DFT results

crystal	space group	system	functional	result
tetragonal PtRh	P4/mmm	-	PET-MAD-S 1.6 (machine-learned potential)	V/N 14.5 Å³ per atom
Zr5TiSn2	I4/mmm	+1.5% shear strain between [001] and [110]	DFT (r2SCAN)	average distance from each atom to its closest neighbor 3.108 Å; shortest Zr–neighbor distance in the first coordination shell 3.108 Å; maximum first-shell Zr–neighbour separation r<sub>max</sub> 3.155 Å